Computed values

We ran r2SCAN on a Ga atom (neighbours O at 1.78, 1.82, 1.89 and 1.94 Å; nearest metal Ga at 2.66 Å; 3.71 Å from the defect) at an O vacancy (charge +2; the missing O was bonded to 2 In and 2 Ga; nearest metals Ga at 1.7 Å, Ga at 2.2 Å, In at 2.5 Å, In at 2.9 Å and Ga at 3.1 Å) in amorphous ternary oxide containing indium and gallium in a mole ratio of 1 to 5 (remark: such values missed their lab check; a learned potential made the glass; includes a lasting rearrangement of the glass) and found that its C_Q (e²qQ/h) of ⁷¹Ga is -25.5 MHz and its electric-field-gradient (EFG) asymmetry η is 0.84.